Fe₅CoAl₃Si₃ in Imm2 by DFT-LDA => density of states within about 0.4 eV of the Fermi level 0.657 states/eV per atom
NbW₂MoSi₈ in Cmmm by HSE06 hybrid DFT => density of states within about 0.4 eV of the Fermi level 0.175 states/eV per atom
Y10BC in C2/m by HSE06 hybrid DFT => density of states within about 0.4 eV of the Fermi level 1.042 states/eV per atom
HgSnSeTe in P3m1, on the lattice of HgZnSeTe by DFT-LDA => density of states within about 0.4 eV of the Fermi level 0.232 states/eV per atom
Ca₂IrGaN in P4/mmm by r2SCAN meta-GGA => density of states within about 0.4 eV of the Fermi level 0.436 states/eV per atom, highest zone-centre vibration of the computed cell 873.0 cm⁻¹
TaAg in C2/m by vdW-DF-cx => density of states within about 0.4 eV of the Fermi level 0.896 states/eV per atom
Y₃PSe₂ in C2/m by r2SCAN meta-GGA => density of states within about 0.4 eV of the Fermi level 0.401 states/eV per atom
Cr2InGaO8 in Imm2 by DFT (PBEsol) => density of states within about 0.4 eV of the Fermi level 0.363 states/eV per atom, spin polarisation near the Fermi level 91.85 %, largest spin moment on one atom 1.152 μB
HfZrTiTe₅S in P1 by DFT-LDA => density of states within about 0.4 eV of the Fermi level 0.432 states/eV per atom
Ag₂PdPt₅ in Amm2 by HSE06 hybrid DFT => density of states within about 0.4 eV of the Fermi level 0.699 states/eV per atom, highest zone-centre vibration of the computed cell 207.9 cm⁻¹, energy of mixing from Ag3Pt5 and Pd3Pt5 in the Amm2 structure -8.488 meV/atom
Zn₃IrSn₈ in Pm3̄m by optB88-vdW => density of states within about 0.4 eV of the Fermi level 0.535 states/eV per atom
CuSiSO₂ in Pmc2₁ by r2SCAN+SOC => density of states within about 0.4 eV of the Fermi level 0.234 states/eV per atom, largest spin moment on one atom 0.259 μB, largest orbital moment on one atom, in size 0.012 μB
Cr3Si-type Ti₃Pt by HSE06 hybrid DFT => density of states within about 0.4 eV of the Fermi level 0.859 states/eV per atom
V₈Se₃S in I4mm by HSE06+D3(BJ) => density of states within about 0.4 eV of the Fermi level 0.453 states/eV per atom, energy of mixing from V2S and V2Se in the P4/nmm structure 4.165 meV/atom
LuScHfC₂ in Imm2 by HSE06 hybrid DFT => density of states within about 0.4 eV of the Fermi level 0.226 states/eV per atom, highest zone-centre vibration of the computed cell 636.6 cm⁻¹, energy of mixing from Sc2HfC2 and Lu2HfC2 in the Immm structure 15.71 meV/atom
TaNbW₂Mo₈ in P1̄ by r2SCAN meta-GGA => density of states within about 0.4 eV of the Fermi level 0.475 states/eV per atom
C5Bi4 in R3c by r2SCAN meta-GGA => density of states within about 0.4 eV of the Fermi level 0.204 states/eV per atom
AlB2-type titanium diboride in P6/mmm by rSCAN => density of states within about 0.4 eV of the Fermi level 0.136 states/eV per atom
Ru4Cu3NiP4 in P-43m by WC (remark: doubtful) => density of states within about 0.4 eV of the Fermi level 0.413 states/eV per atom
Mo₂WRu₃Ni₆ in C2/m by DFT (PBEsol) => density of states within about 0.4 eV of the Fermi level 0.887 states/eV per atom
AgPS in Pnma, +1.2% biaxial strain in the (001) plane by DFT (PBEsol) => density of states within about 0.4 eV of the Fermi level 0.081 states/eV per atom, energy relative to the unstrained cell 1.515 meV/atom, mean in-plane stress, positive in tension 0.975 GPa
WMo₂O₈ in P3̄m1, under biaxial strain of +3% in the (0001) plane, other dimensions fixed by vdW-DF-cx (remark: doubtful: it relaxed to a cell whose proportions differ from the given one's by over 8%) => density of states within about 0.4 eV of the Fermi level 0.329 states/eV per atom, energy relative to the unstrained cell 19.21 meV/atom, mean in-plane stress, positive in tension 6.671 GPa
RuIr₃ in P4/mmm, at the lattice parameters of FeIr₃ by DFT (PBEsol) => density of states within about 0.4 eV of the Fermi level 0.860 states/eV per atom, highest zone-centre vibration of the computed cell 262.2 cm⁻¹
LiAu in P4/nmm, 4 + 4 superlattice by DFT (PBEsol) => density of states within about 0.4 eV of the Fermi level 0.328 states/eV per atom
CaAuAgSiGe in C222₁ by r2SCAN+D3(BJ) => density of states within about 0.4 eV of the Fermi level 0.274 states/eV per atom
WSi in Amm2 by DFT-LDA => density of states within about 0.4 eV of the Fermi level 0.355 states/eV per atom
Ag4In in I4/m by DFT (PBEsol) => density of states within about 0.4 eV of the Fermi level 0.279 states/eV per atom, shear modulus (Hill average) 22.87 GPa, Young's modulus (Hill average) 64.04 GPa, elastic constant C11 132.1 GPa, elastic constant C12 88.24 GPa, elastic constant C13 100.5 GPa
SrCaRu₂Ge₂ in P4mm by rev-vdW-DF2 => density of states within about 0.4 eV of the Fermi level 0.479 states/eV per atom
Hf₃ZrGe₄ in Cm by DFT (PBEsol) => density of states within about 0.4 eV of the Fermi level 0.350 states/eV per atom, highest zone-centre vibration of the computed cell 268.4 cm⁻¹, energy of mixing from ZrGe and HfGe in the Cmcm structure 0.138 meV/atom
Ba3InO5 in I4/mcm by r2SCAN meta-GGA => density of states within about 0.4 eV of the Fermi level 1.082 states/eV per atom, highest zone-centre vibration of the computed cell 600.4 cm⁻¹
Mg3Y6Cu2Ni in Cmmm, +0.5% biaxial strain in the (010) plane by HSE06 hybrid DFT => density of states within about 0.4 eV of the Fermi level 0.561 states/eV per atom
La₃AsP in C2/m by r2SCAN+D3(BJ)-ATM => density of states within about 0.4 eV of the Fermi level 0.767 states/eV per atom, energy of mixing from La3P2 and La3As2 in the P-3m1 structure 2.763 meV/atom